Calculations on BeSi2CN2 (space group I-4m2) with HSE06 yield a volume of 8.9 Å^3/atom. Calculations on PdSnF6 (space group R-3) with r2SCAN yield a volume of 14.1 Å^3/atom. With r2SCAN, we obtain for BaCaMgH6 (space group R3) a crystallographic density D_x of 2.43 g cm⁻³, a signed distance to the hull of all other phases (positive above) of 131 meV atom⁻¹ and a cohesive energy E_c of 2.64 eV atom⁻¹. With r²SCAN+D4, we obtain for GeSeS (space group Pc) a G-modulus of 8 GPa and an E of 20 GPa.